At the SCAN+rVV10 level, triclinic Cd2Mg2S3Se (P1) shows a ΔHf of -1.13 eV per atom.
At the SevenNet-l3i5 (machine-learned potential) level, rhombohedral F6PbSr (R-3) shows a ΔHf of -2.70 eV per atom.
At the HSE06 level, Na2AgTlCl6 (R3) shows a ΔHf of -1.20 eV per atom.
According to HSE06, ZrTi2Ag (P4/mmm) (remark: doubtful: it includes the strain energy of another functional's geometry) has a ΔHf of 0.09 eV per atom.
At the r²SCAN level, tetragonal CdNi6V (P4/mmm) shows a ΔHf of -0.07 eV per atom.
According to r²SCAN, monoclinic Al2Bi3Ga3Sb2 (C2) has a ΔHf of -0.10 eV per atom.
According to rev-vdW-DF2, hexagonal BiPtSbZr6 (P-6) (remark: doubtful: it includes the strain energy of another functional's geometry) has a ΔHf of -0.64 eV per atom.
At the LDA level, orthorhombic C2CaCu2 (Fddd) (remark: doubtful: it includes the strain energy of another functional's geometry) shows a ΔHf of 0.62 eV per atom.
At the AM05 level, tetragonal I2Li4O (I4/mmm) shows a ΔHf of -1.55 eV per atom.
At the MACE-MPA-0 (machine-learned potential) level, orthorhombic GeNiPtSi (Pmn21) shows a ΔHf of -0.48 eV per atom.
According to AM05, monoclinic BaSe2SrTe2Ti (P21) (remark: doubtful: it includes the strain energy of another functional's geometry) has a ΔHf of -1.41 eV per atom.
According to AM05, tetragonal AuFeI4 (I-4) (remark: not the ground state) has a ΔHf of -0.25 eV per atom.
At the r2SCAN+SOC level, hexagonal AsCHfTi (P63mc) shows a ΔHf of -1.07 eV per atom.
At the LDA level, orthorhombic HgP2 (Pna21) shows a ΔHf of -0.01 eV per atom.
At the MS0 level, monoclinic MoO2Sn (C2/m) (remark: doubtful: it includes the strain energy of another functional's geometry) shows a ΔHf of -1.27 eV per atom.
At the WC level, tetragonal BeLi2Se4Sn (I-4) (remark: doubtful: it includes the strain energy of another functional's geometry) shows a ΔHf of -0.82 eV per atom.
At the LDA level, tetragonal NbSi2V2 (P4/mbm) shows a ΔHf of -0.53 eV per atom.
According to SOGGA, rhombohedral O2RbTl (R3m) has a ΔHf of -1.02 eV per atom.
According to r2SCAN+D3(BJ)-ATM, orthorhombic Cl5SbSr4 (Immm) has a ΔHf of -2.47 eV per atom.
At the rSCAN level, monoclinic Au3C6KNa2 (C2/m) (remark: doubtful: it includes the strain energy of another functional's geometry) shows a ΔHf of 0.18 eV per atom.
At the LDA level, Hf5Mg (P4/mmm) shows a ΔHf of 0.05 eV per atom.
According to PBEsol+SOC, tetragonal Mg2SiTe4 (I-42m) (remark: doubtful: it includes the strain energy of another functional's geometry) has a ΔHf of -0.43 eV per atom.
According to PET-OMat-S (machine-learned potential), LaZnGa (P63/mmc) has a ΔHf of -0.54 eV per atom.
At the PET-OMat-S (machine-learned potential) level, orthorhombic Al3Cu2Sm6Zn (Cmmm) shows a ΔHf of -0.31 eV per atom.
According to PET-OMat-S (machine-learned potential), tetragonal AuCa2Sr (P4mm) has a ΔHf of -0.40 eV per atom.
According to LDA, orthorhombic Cs2K2Te4Ti (C222) (remark: doubtful: it includes the strain energy of another functional's geometry) has a ΔHf of -0.87 eV per atom.
At the LDA level, rhombohedral IrNaSe2 (R3m) (remark: doubtful: it includes the strain energy of another functional's geometry) shows a ΔHf of -0.57 eV per atom.
According to SCAN, monoclinic S3Sn2 (C2/m) (remark: doubtful: it includes the strain energy of another functional's geometry) has a ΔHf of -0.38 eV per atom. Experimentally, S3Sn2 (Pnma) has a formation enthalpy of -263.59 kJ/mol (298 K).
According to LDA, rhombohedral CsScTe2 (R-3m) has a ΔHf of -1.28 eV per atom.
At the HSE06 level, Li3Lu2ScPt3Sn3 (Imm2) shows a ΔHf of -1.06 eV per atom.
At the rVV10 level, monoclinic ordered BeCl1.5I0.5 (Cm) shows a ΔHf of -1.40 eV per atom.
At the HSE06 level, CuAu-I Ga0.5Al0.5As (remark: doubtful: it includes the strain energy of another functional's geometry) shows a ΔHf of -0.55 eV per atom.